Calculated properties

Calculations on N(CH3)3 transfer from adsorbed AlH3(N(CH3)3) to the Mo(110) surface (leaving adsorbed AlH3) with r²SCAN+rVV10//rev-vdW-DF2 (remark: the same calculation in rev-vdW-DF2 missed its lab check; the barrier may be too low, as DFT didn't follow the whole path; it probably has a faster way to split) yield a transition-state energy relative to the adsorbed reactant of 1.50 eV and a transition-state energy relative to the gas-phase reactant of -2.45 eV. Calculations on the dissociation of adsorbed CH3OH into adsorbed CH2OH and H on Ru(10-15) with 1.8 preadsorbed ethylbenzene molecules per nm² (1.69 nm² cell, PhEt: ethylbenzene) with optB88-vdW//rev-vdW-DF2 (remark: the same calculation in rev-vdW-DF2 missed its lab check on clean surfaces' barriers) yield a transition-state energy relative to the adsorbed reactant of 0.60 eV and a reverse activation energy relative to the separately adsorbed products of 0.85 eV. Calculations on SiClI2(ads) → SiClI(ads) + I(ads) on hexagonal MoSi2(10-11) (Si termination) with RPBE//rev-vdW-DF2 (remark: the surface itself rearranges) yield a transition-state energy relative to the adsorbed reactant of 0.07 eV. With RPBE//rev-vdW-DF2, we obtain for Mo(NH2)I*-to-Mo(HI)(NH)* conversion on Mo/N-terminated beta-Mo2N(001) (remark: the program warned about an electronic state; a lower path, on which other bonds change too, may exist; the barrier may be too low, as DFT didn't follow the whole path) a transition-state energy relative to the adsorbed reactant of 3.22 eV. Calculations on the decomposition of surface-bound HCOOH to surface-bound CHOH and oxygen adatom on Co(0001) with RPBE//rev-vdW-DF2 (remark: the barrier may be far too high, as the path may not begin at the reactant's lowest pose) yield a transition-state energy relative to the adsorbed reactant of 1.11 eV and a transition-state energy relative to the gas-phase reactant of 1.07 eV. Calculations on the decomposition of surface-bound CH2CO to surface-bound CH2C and oxygen adatom on Ir(111) with r²SCAN+rVV10//rev-vdW-DF2 (remark: the same calculation in rev-vdW-DF2 missed its lab check) yield a transition-state energy relative to the adsorbed reactant of 1.44 eV and a transition-state energy relative to the gas-phase reactant of -0.74 eV. Calculations on the reaction SiHF3* → SiF3* + H* on Si-terminated IrSi(011) (axes b < a < c) with r²SCAN+rVV10//rev-vdW-DF2 (remark: the same calculation in rev-vdW-DF2 missed its lab check) yield a transition-state energy relative to the adsorbed reactant of 0.02 eV and a transition-state energy relative to the gas-phase reactant of -0.30 eV. With r²SCAN+rVV10//rev-vdW-DF2, we obtain for the elementary step SiI2* → SiI* + I* on the Si-terminated (011) surface of PtSi (axes b < a < c) (remark: the same calculation in rev-vdW-DF2 missed its lab check) a transition-state energy relative to the adsorbed reactant of 0.03 eV and a transition-state energy relative to the gas-phase reactant of -2.58 eV. With optB88-vdW//rev-vdW-DF2, we obtain for *CH2CH → *CH2C + *H on theta-CuAl2(001) (Al-terminated) (remark: the same calculation in rev-vdW-DF2 missed its lab check) a transition-state energy relative to the adsorbed reactant of 1.22 eV. With r²SCAN+rVV10//rev-vdW-DF2, we obtain for the surface reaction Rh(CH2CHCH2)3_ads → Rh(CH2CHCH2)2(CH2CHCH)_ads + H_ads on Rh(111) with 5.1 × 10¹⁴ cm⁻² of preadsorbed O (in-plane cell area 1.57 nm²) (remark: the same calculation in rev-vdW-DF2 missed its lab check on clean surfaces' barriers; the slab's lower magnetic state isn't used) a transition-state energy relative to the adsorbed reactant of 0.76 eV and an ETS(covered) − ETS(clean), both relative to the gas phase of 0.12 eV. With optB88-vdW//rev-vdW-DF2, we obtain for the reaction CH3C(C)C(C)CH3* → 2 CH3CC* on Ru/Si-terminated CsCl-type RuSi(110) (remark: the same calculation in rev-vdW-DF2 missed its lab check) a transition-state energy relative to the adsorbed reactant of 1.82 eV. Calculations on the reaction cyclo[CH(SiI3)CHCHCHCH]* → (Cp)* + SiI3* on Si-terminated NbSi2(10-12) with rev-vdW-DF2 (remark: this method missed its lab check) yield a transition-state energy relative to the adsorbed reactant of 0.78 eV and a transition-state energy relative to the gas-phase reactant of -0.80 eV. With RPBE//rev-vdW-DF2, we obtain for the reaction SiH3* → SiH2* + H* on Si-terminated NiSi2(111) a transition-state energy relative to the adsorbed reactant of 0.83 eV. With optB88-vdW//rev-vdW-DF2, we obtain for the splitting of adsorbed SiH3Cl into adsorbed SiH3 and one chlorine adatom on Si-terminated CoSi2(111) with silicon predeposited at an areal density of 16.1 atoms/nm² (in-plane cell area 1.12 nm²) (remark: the same calculation in rev-vdW-DF2 missed its lab check on clean surfaces' barriers) a transition-state energy relative to the adsorbed reactant of 0.85 eV, a reverse activation energy relative to the separately adsorbed products of 1.80 eV, a transition-state energy relative to the gas-phase reactant of 0.52 eV and an ETS(covered) − ETS(clean), both relative to the gas phase of 0.05 eV. Calculations on the splitting of adsorbed CH2NH into adsorbed CHNH and one hydrogen adatom on the silicon-terminated (210) face of TiSi (axis lengths b < c < a) with r²SCAN+rVV10//rev-vdW-DF2 (remark: the same calculation in rev-vdW-DF2 missed its lab check) yield a transition-state energy relative to the adsorbed reactant of 0.70 eV and a transition-state energy relative to the gas-phase reactant of -1.06 eV. Calculations on the reaction Ti(N(CH3)2)2(NH2)* → Ti(N(CH3)2)2* + NH2* on N/Ti-terminated TiN(100) with rev-vdW-DF2 (remark: this method missed its lab check) yield a transition-state energy relative to the adsorbed reactant of 1.40 eV. Calculations on bond cleavage in CH2NH2* yielding CHNH2* + H* on ε-TaN(10-11) terminated by N atoms with optB88-vdW//rev-vdW-DF2 (remark: the same calculation in rev-vdW-DF2 missed its lab check) yield a transition-state energy relative to the adsorbed reactant of 0.81 eV. Calculations on the reaction cyclo[CH2CH2CH2CH2CH]* → cyclo[CH2CH2CH2CHCH]* + H* on Ni-terminated δ-Ni2Si(100) (axes b < a < c) with optB88-vdW//rev-vdW-DF2 (remark: the same calculation in rev-vdW-DF2 missed its lab check) yield a transition-state energy relative to the adsorbed reactant of 0.10 eV. Calculations on the reaction AlH(N(CH3)2)* → AlH* + N(CH3)2* on Al/Co-terminated CoAl(110) with optB88-vdW//rev-vdW-DF2 (remark: the same calculation in rev-vdW-DF2 missed its lab check) yield a transition-state energy relative to the adsorbed reactant of 1.21 eV. With RPBE//rev-vdW-DF2, we obtain for CHCHCC(a) → CHCHC(a) + C(a), Al3Ti(110), Al termination a transition-state energy relative to the adsorbed reactant of 1.63 eV. With r²SCAN+rVV10//rev-vdW-DF2, we obtain for the decomposition of surface-bound WO2F to surface-bound WO2 and fluorine adatom on W(110) (remark: the same calculation in rev-vdW-DF2 missed its lab check) a transition-state energy relative to the adsorbed reactant of 1.31 eV. With optB88-vdW//rev-vdW-DF2, we obtain for the reaction ScI* → Sc* + I* on Al/Sc-terminated Al3Sc(111) precovered with 13.8 Al per nm² (in-plane cell area 1.16 nm²) (remark: the same calculation in rev-vdW-DF2 missed its lab check on clean surfaces' barriers; the saddle has no imaginary mode on a rigid slab) a transition-state energy relative to the adsorbed reactant of 1.17 eV and a reverse activation energy relative to the separately adsorbed products of 0.07 eV. Calculations on the reaction CH3C(CH3)CH3* → CH3C(CH2)CH3* + H* on Al-terminated RuAl(100) with rev-vdW-DF2 (remark: this method missed its lab check) yield a transition-state energy relative to the adsorbed reactant of 1.41 eV. Calculations on the reaction Ni(CH2CHCH)(Cp)* → Ni(Cp)* + CH2CHCH* on Ni/Si-terminated NiSi(111) with RPBE//rev-vdW-DF2 yield a transition-state energy relative to the adsorbed reactant of 0.26 eV. Calculations on surface decomposition of BBB* to B2* + B* on the Al termination of Al3Ta(110) with optB88-vdW//rev-vdW-DF2 (remark: the same calculation in rev-vdW-DF2 missed its lab check) yield a transition-state energy relative to the adsorbed reactant of 1.65 eV. With rev-vdW-DF2, we obtain for the reaction SiH3SiH2SiH2* → SiH3SiH2* + SiH2* on Co/Si-terminated CoSi(100) (remark: this method missed its lab check; an adsorbate has partly split; only an estimate, as no saddle converged) a transition-state energy relative to the adsorbed reactant of 0.61 eV. With rev-vdW-DF2, we obtain for the decomposition of surface-bound CH3 to surface-bound CH2 and hydrogen adatom on Pt(111) (remark: this method missed its lab check) a transition-state energy relative to the adsorbed reactant of 0.70 eV. With RPBE//rev-vdW-DF2, we obtain for dissociation of adsorbed CH3NCH2 into CH2NCH2* and H* on Si-terminated t-WSi2(112) (tetragonal) (remark: the surface itself rearranges) a transition-state energy relative to the adsorbed reactant of 0.67 eV. With optB88-vdW//rev-vdW-DF2, we obtain for the reaction Al(iPr-amd)(CH3)2* → Al(iPr-amd)(CH3)* + CH3* on Cu(111) (iPr-amd: N,N'-diisopropylacetamidinate) (remark: the same calculation in rev-vdW-DF2 missed its lab check) a transition-state energy relative to the adsorbed reactant of 0.80 eV and a transition-state energy relative to the gas-phase reactant of -0.37 eV. Calculations on the reaction Al(CH3)2F* → Al(CH3)F* + CH3* on Al/Ni-terminated NiAl(110) with RPBE//rev-vdW-DF2 yield a transition-state energy relative to the adsorbed reactant of 0.34 eV and a transition-state energy relative to the gas-phase reactant of -0.14 eV. With rev-vdW-DF2, we obtain for surface decomposition of CH3OH* to CH3O* + H* on the Si termination of Mo5Si3(110) (remark: this method missed its lab check) a transition-state energy relative to the adsorbed reactant of 0.41 eV and a transition-state energy relative to the gas-phase reactant of -0.23 eV. Calculations on the reaction SiH3SiHSiH3* → SiH3SiH* + SiH3* on Si/Ti-terminated C54-TiSi2(131) (axes a < b < c) with r²SCAN+rVV10//rev-vdW-DF2 (remark: the same calculation in rev-vdW-DF2 missed its lab check; the saddle has no imaginary mode on a rigid slab; the barrier may be too low, as DFT didn't follow the whole path) yield a transition-state energy relative to the adsorbed reactant of 0.05 eV.